Computed values

[transition-state theory on r2SCAN+rVV10] pristine TiN(100), reaction RuO4 → RuO3* + O* at a full inhibitor layer of CF3COOH (bound by CF3COOH → C2O2F3* + ½ H2; 5.6 per nm²), less one molecule per cell,, 1.78 nm² supercell, gas pressure 10 Pa (remark: not checked against measurements; the product can fall back, so it assumes a further step that takes 1 s; with estimated vibrations): log10(r_net / s⁻¹) per site at 150 °C, competing reactions neglected = -7.6, log10(r_net / s⁻¹) per site at 250 °C, competing reactions neglected = -6.0, log10(r_net / s⁻¹) per site at 350 °C, competing reactions neglected = -4.9